Simulation summary

Q: What does r2SCAN give for a (102) slab of Rh4ScSi2 (Pnma)?
A: The work function Φ is 3.94 eV.

Task: estimate the HSE06 result for C6O2N4F6 (P21/c).
Answer: calculated E_g 5.49 eV

Q: What does r2SCAN+rVV10 give for NaBa4Sb3O12 (Im-3m)?
A: The density is 6.64 g/cc, the E_compound − E_competing phases is -70 meV/atom and the cohesive energy (E_coh) is 5.08 eV/atom.
When NaBa4Sb3O12 (Im-3m) is measured, the density is 6.65 g/cm³ (cubic).

Task: estimate the r2SCAN result for a (11-1) slab of Pt7Fe3 (C2/m) (remark: on (11−1), S next to Fe, H to Pt).
Answer: dissociation barrier of adsorbed H2S (r2SCAN) 0.10 eV